Calculated properties

distorted cubic TaN(100) without adsorbates, C atom (in CF2; bonded to 2 F, and to 2 Ta of the surface) of reacted CF3 (split into CF2 (on Ta) and F (on Ta)), coverage 0.65 per nm² / r2SCAN ΔSCF on r2SCAN+rVV10 geometries (remark: not checked against measurements; the thin slab distorts; the surface is metastable, as it has a lower form; the slab is probably too thin, so it may be 0.4 eV off; other products may be lower) / work-function-corrected C 1s binding energy shift vs. C with 4 bonded H neighbours in CH₄ vapour (Φ of the adsorbate-free surface added) -1.62 eV / initial-state C 1s binding energy shift (vs. C bound to 4 H in gaseous CH₄, work function of the adsorbate-free surface added) 2.75 eV / final-state (FS) term of the C 1s CLS (ref. C bound to 4 H in CH₄ gas, adsorbate-free surface WF added) -4.37 eV